[SG4] Ca3Au2AgTl3 [P-62m]: formation energy per atom = -0.5 eV/atom
[PET-OMat-S (machine-learned potential)] Pb₅SSe₃Te [R3m, no. 160]: Voigt–Reuss–Hill shear modulus = 22.15 GPa, E_VRH = 56.73 GPa, stiffness matrix element C11 = 70.97 GPa, stiffness matrix element C12 = 24.19 GPa, stiffness matrix element C13 = 34.38 GPa, stiffness matrix element C33 = 59.78 GPa
[DFT (PBEsol)] Mg-Hf-Pd compound MgHfPd₂ [Fm-3m, no. 225]: formation energy per atom = -0.7 eV/atom
[MS-PBEl] lanthanum palladium aluminum silicide (La₂Pd₄Al₃Si) [P-4m2, no. 115]: formation energy per atom = -0.9 eV/atom
[DFT (PBEsol)] magnesium cadmium platinum silicide (MgCdPt₃Si) [R3m, no. 160]: calculated energy gap = 0.0 eV
[BLYP] titanium tantalum nitride (Ti₃Ta₂N₄) [C2/m, no. 12], at 4 GPa: electronic DOS in a window of about ±0.2 eV centered on the Fermi energy = 0.543 states/eV per atom
[rVV10] FeNi2Ga [P4/mmm]: electronic DOS in a window of about ±0.2 eV centered on the Fermi energy = 0.913 states/eV per atom, average v_F = 1.916 10⁵ m/s, spin polarization around the Fermi energy = -76.85 %, maximum spin magnetic moment on a single atom = 2.461 μ_B, MAE (positive for easy axis) = 0.067 meV atom⁻¹, volumetric magnetocrystalline anisotropy K_mc (positive for easy axis, negative for easy plane) = 0.900 MJ/m³
[DFT (LDA)] CoCu3C6N6 [P-31m]: effective mass of electrons = 2.14 m_0
[DFT (PBEsol)] Mn-Co-Al compound Mn₂Co₃Al [Cmmm, no. 65]: net magnetization = 1.3 Bohr magnetons per atom
[DFT (r2SCAN)] Ca₂Sr₂SiGe [P-4m2, no. 115] (remark: doubtful): m_h* (harmonic average over directions) = 0.634 m_0
[WC] platinum palladium nickel germanide (PtPd₂NiGe₄) [Pm, no. 6], +4.5% uniaxial strain along [001]: electronic DOS in a window of about ±0.2 eV centered on the Fermi energy = 0.345 states/eV per atom, strain energy per atom = 10.47 meV atom⁻¹, σ_uniaxial (tensile > 0) = 4.346 GPa
[PET-OMAD-S (machine-learned potential)] tungsten nitride (WN) [Pnma, no. 62]: formation energy per atom = -0.4 eV/atom; vs experiment: WN (δ, WC-type, P-6m2): formation enthalpy -0.127 eV/atom (298 K)